First-principles data

| compound | case | functional | remark | log10 of the rate constant from the adsorbed state in s⁻¹ at 250 °C |
|---|---|---|---|---|
| amorphous SiO2 with 4.1 OH per nm² | reaction O-[C4H12NSi]* + HfCp(NMe2)3 → O-Hf(C5H5)(NMe2)2* + [C4H12NSi]NMe2 (HfCp(NMe2)3 = (cyclopentadienyl)tris(dimethylamido)hafnium) at a full inhibitor layer of bis(dimethylamino)dimethylsilane (bound by SiMe2(NMe2)2 + H* → SiC4H12N* + C2H7N; 2.1 per nm²), 1.45 nm² cell, gas at 10 Pa | transition-state theory on ωB97M-V//r²SCAN+rVV10 | not checked against measurements; an unconfirmed saddle; one patch of a glass that a learned potential made; the slab has a lower form; with estimated vibrations | -13.4 |